AgAl₂MgY₄ (space group R3̄m, #166)
functional: DFT-r2SCAN
average Bader volume per Y atom: 18.6 Å3
average Bader volume per Mg atom: 14.2 Å3
average Bader volume per Ag atom: 30.2 Å3
average Bader volume per Al atom: 38.8 Å3

Hf3Pt4Bi2Sb2 (space group I-42m)
functional: DFT-r2SCAN
B/G: 2.46
longitudinal sound velocity v_L: 3.83 km/s
shear sound velocity: 1.97 km/s
mean sound velocity v_m: 2.21 km/s
Θ_D: 229 K
minimum lattice thermal conductivity: 0.52 W/mK

BrI₂OTa (space group C2/m, #12)
functional: DFT-HSE06
theoretical direct gap E_g^dir: 1.97 eV
theoretical band gap in the presence of spin-orbit coupling: 1.87 eV
theoretical direct band gap with SOC: 1.87 eV

C₆H₄N₈O₃ (space group C2/c, #15)
functional: r2SCAN+rVV10
ΔE(VB1–VB2): 0.03 eV

GaRh₂Zr (space group Fm3̄m, #225)
functional: DFT-r2SCAN
unscreened Drude plasma energy: 4.17 eV
first (lowest) plasmon energy: 14.75 eV
solar absorptance α_s (opaque): 53 %
luminous transmittance T_lum for a 10 nm thin film: 34 %
absorptive part ε_2 of the interband dielectric function averaged from 800 to 2500 nm: 15

Al₂InSe₆Sn (space group C2/c, #15)
functional: r2SCAN+rVV10
atomic volume: 25.4 A^3/atom

BaFe₄Mn₂O₁₁ (space group Cc, #9)
functional: r2SCAN+U
bulk elastic modulus: 167 GPa

Li₃N₃U (space group Pm3̄m, #221)
functional: DFT-r2SCAN
m*_DOS (electrons): 0.69 m_0
CB effective density of states at room temperature: 1.4e+19 per cm³
E_CB2 − E_CB1: 1.25 eV
m_h*: 0.48 m_0
m_dh*: 2.9 m_0
effective density of states in the valence band at room temperature: 1.2e+20 per cm³

Ag₂Ga₂Y (space group I4/mmm, #139)
functional: DFT-r2SCAN
resistivity–mean free path product along the worst axis: 13.5 ×10⁻¹⁶ Ω m²

Pt2Zn3 (space group Fdd2)
functional: DFT-r2SCAN
reflectivity (450 nm): 45 %
reflectivity (550 nm): 51 %
reflectivity (633 nm): 57 %
reflectivity (650 nm): 57 %

BaTe₄Y₂ (space group Cmcm, #63)
functional: r2SCAN+SOC
VB spin splitting: 0.00 meV
k-linear spin-splitting coefficient of the valence band: 0.00 eV Å
conduction band spin-splitting energy: 0.00 meV
spin-splitting parameter α of the conduction band: 0.00 eV Å

CaI₄S₈Sb₆ (space group P1̄, #2)
functional: r2SCAN+rVV10
V_zz at the Ca nucleus: -2.16 ×10²¹ V/m²
EFG asymmetry parameter η at the Ca site: 0.16
Ca NQCC (absolute value): 2.13 MHz
max. NQR freq. (Ca): 0.454 MHz